Computed values

At the B3LYP-D4/C-PCM with no outer waters level, aqueous-phase [In(C5H7NO4)(H2O)3]+ (distorted octahedral, singlet, ligand bound by 1 amine N and 2 carboxyl O; ligand, in any protonation state: L-glutamate) shows an In–O(carboxy) bond length, shortest of 2.133 Å, a largest distance from In to a coordinated carboxyl O atom of 2.167 Å, an In–N(amine) distance of 2.239 Å, a minimum In–O(H2O) bond distance of 2.214 Å and a length of the longest indium–water bond of 2.249 Å.